Calculations on the (100) Na<sub>5</sub>MnO<sub>4</sub> surface (space group Pmn2<sub>1</sub>) (outermost layer NaMnO<sub>2</sub>, subsurface Na, from the bulk band edges) with r2SCAN+U yield a valence band maximum below the vacuum level of 3.90 eV.